Simulation summary

PBEsol predicts that Al3Cu3AgPt5 [P2/m] (-3% (100) biaxial strain) has a longest distance from Ag to its first shell of neighbours of 2.855 Å and a strain normal to the (100) plane of 3.138 %.
PBEsol gives W2Ta [Fmmm] (uniaxially strained by +2% along [100]) a longest distance from Ta to its first shell of neighbours of 2.790 Å and a mean transverse strain of -0.575 %.
PBEsol predicts that Ru3NbTi2 [P4/mmm] has a lattice constant a of 3.063 Å, a lattice constant c of 9.293 Å, a density of 9.367 g/cm³ and a mean distance to the nearest neighbour of 2.647 Å.
r2SCAN+D4 predicts that GaIn3Se4 [Pm] (uniaxial [100] strain of -3.6%, laterally clamped) has an electron effective mass of 0.13 m_e.
GFN1-xTB (tight binding) gives B3N2P [P-6m2] (remark: doubtful: it relaxed to a cell whose proportions differ from the given one's by over 8%; without LO-TO splitting) a highest zone-center phonon of 1625 cm-1.
revPBE predicts that Mn3S2Se [I-4m2] (collinear AFM, moments changing sign from one (100) plane to the next) has a magnetic moment of 0.00 μB/atom.
PBEsol predicts that VNb4N5 [I4/m] has a magnetic moment of 0.12 μB/atom.
MACE-MPA-0 (machine-learned potential) predicts that Al3Cu [P4/mmm] has a lowest optical phonon at the zone centre (negative if imaginary) of 86.41 cm⁻¹.
vdW-DF-cx predicts that Al5PAs4 [R3m] (-0.5% (0001) biaxial strain) has a hole mass (harmonic mean over directions) of 0.274 m_e, an energy relative to the unstrained cell of 0.580 meV/atom and a mean in-plane stress, positive in tension of -0.830 GPa.
MEAM (force field) gives bcc Co (remark: doubtful: the cell is unstable against strain in DFT) a shear modulus (Hill average) of 79.22 GPa, a Young's modulus (Hill average) of 209.6 GPa, an elastic constant C11 of 240.7 GPa, an elastic constant C12 of 174.9 GPa and an elastic constant C44 of 140.7 GPa. Measurements on Co (P63/mmc) find a shear modulus of 78 GPa. Measurements on Co (hcp, P63/mmc) find a Young's modulus of 206 GPa.
MACE-MPA-0 (machine-learned potential) predicts that RuAl2 [I4/mmm] (+1% biaxial strain in the (001) plane, other dimensions held) (remark: without LO-TO splitting) has a highest zone-center phonon of 406 cm-1.
PBE+D3(BJ) gives GaS [R3m] an electron effective mass of 0.43 m_e.
LDA predicts that L10 FeNi (remark: doubtful) has a mean Fermi velocity of 4.072 10⁵ m/s.
PET-OMat-S (machine-learned potential) predicts that CSiO4 [I41md] (uniaxial [110] strain of +2.4%, laterally clamped) has an energy relative to the unstrained cell of 3.252 meV/atom and a uniaxial stress, positive in tension of 4.346 GPa.
LDA gives TaBGe2 [P3m1] a calculated band gap of 0.00 eV.
MACE-MPA-0 (machine-learned potential) predicts that ZnCdSiO4 [Imma] has a volume of 11.5 Å³/atom.
CHGNet 0.3.0 (machine-learned potential) predicts that K2MgCrF6 [I4/mmm] (at 10 GPa) has a volume of 12.7 Å³/atom.
LDA gives fcc CrH2 (remark: not the ground state) a density of states within about 0.2 eV of the Fermi level of 0.642 states/eV per atom and a mean Fermi velocity of 3.346 10⁵ m/s.
SCAN gives C15 CaPd2 [Fd-3m] a volume of 18.5 Å³/atom.
PBEsol predicts that CdB2HfO6 [R-3] (+1.6% biaxial strain in the (0001) plane) has an energy relative to the unstrained cell of 4.644 meV/atom and a mean in-plane stress, positive in tension of 4.487 GPa.
LDA gives BSb [P63/mmc] a volume of 22.2 Å³/atom.
LDA gives ZnCr2O4 [I41/amd] (+1.5% biaxial strain in the (001) plane) an electron effective mass of 0.85 m_e.
HSE06@PBE gives a 2D sheet of MoWS2Se2 (strained +1.5% along both in-plane axes) an ionization potential of 5.68 eV.
PBEsol predicts that Al2GaSb3 [Imm2] has a shear modulus (Hill average) of 29.49 GPa and a Young's modulus (Hill average) of 74.68 GPa.